crystal  symmetry  case  theory  remark  result
NiSi  Pnma  I_i, preferred site: substitutional I_Si with a Si_Ni antisite and an off-lattice Ni, nearest neighbours of I: 5 Ni, 3 Si, μ_I from I2(g)  r2SCAN  not checked against measurements; the lowest interstitial has a host atom off its site, which may take a high barrier to reach; the small cell strains the interstitial, raising its energy  solution energy E_sol excluding zero-point energy 6.89 eV; E_sol (with ZPE) 6.91 eV
interstitial Mg impurity in hydrogenated silicon carbonitride dielectric (amorphous SiCN:H, [H] = 21 at.%)  -  q = 0, ensemble mean over amorphous models, lowest-energy site in each  r2SCAN+rVV10 on r2SCAN geometries  not checked against measurements; the glass is a bond-switching model; the guest binds to a flaw of the glass in some cells; the glass settled further in some cells  incorporation energy with respect to bulk Mg -1.44 eV; E_sol (ref. free Mg atom) -3.26 eV
one extra Mg atom in a BPSG network with three B and two P to every 14 Si  -  q = +2, midgap Fermi level, mean over the most stable site in each supercell  PBEsol on r2SCAN geometries  not checked against measurements; the glass is a bond-switching model  incorporation energy with respect to bulk Mg -1.07 eV; E_sol (ref. free Mg atom) -2.78 eV
MoP  P-6m2  interstitial Mg  RPBE on r2SCAN geometries  not checked against measurements  E_sol(Mg) vs. bulk Mg 5.83 eV